Computed values

formula & symmetry & case & method & remark & result \\
\hline
L12 Ni3Fe & Pm-3m & -1.2% biaxial strain in the (001) plane & MACE-MPA-0 (machine-learned potential) & without LO-TO splitting & top zone-centre optical mode 280 1/cm \\
AuAgS2 & #12 & -1% uniaxial deformation along [100] & r2SCAN+D3(BJ) & - & average volume per atom 20 Å^3/atom \\
GaK4Br5 & #79 & ε_biax = +2% in the (001) plane & WC & - & ΔE vs. the undeformed cell 3.303 meV/atom; average in-plane stress (tensile positive) 0.719 GPa \\
ZnAuLa2 & #6 & - & vdW-DF3-opt2 & - & calculated electronic band gap 0.0 eV \\
OsMn2Si & #47 & - & PBEsol+DMFT & - & calculated electronic band gap 0.0 eV \\
GaPtZrLi & #216 & ε_biax = +4.5% in the (001) plane & optB88-vdW & - & calculated direct band gap 1.427 eV \\
ZnTlNaS2 & #12 & - & GGA-PBEsol & without LO-TO splitting & top zone-centre optical mode 276 1/cm \\
InB3N4 & P-43m & - & GFN1-xTB (tight binding) & - & me* 0.65 m_e \\
Y3Au3Ag3Al2Ga & Imm2 & - & PET-OMat-S (machine-learned potential) & - & average volume per atom 20 Å^3/atom \\
Ni2Sn3 & P63/mmc & - & PET-OMAD-S (machine-learned potential) & - & bulk modulus B0 102 GPa \\
TaAu5 & C2/m & at 9 GPa & r²SCAN & - & mean density of states in a window of roughly ±0.2 eV centred on EF 0.407 states/eV per atom \\
Au2GaSb & R-3m & - & HSE & - & average volume per atom 21 Å^3/atom \\